Calculations on Ti60Si15N25 with an amorphous structure (generated by the melt-quench method, ionic motion neglected) with r2SCAN + Kubo-Greenwood on PBEsol geometries (remark: this method missed its lab check on glasses; quenched so fast that a real film may be bonded otherwise; a learned potential made the glass) yield a residual resistivity of 224 μΩ cm. With PBEsol + Kubo-Greenwood, we obtain for Al3V with an amorphous structure (quenched from the melt, spins initialised parallel, no thermal vibrations, 1/ρ = 1/ρ↑ + 1/ρ↓) (remark: this method missed its lab check on glasses; spin mixing could raise it; a learned potential made the glass) a residual resistivity of 167 μΩ cm.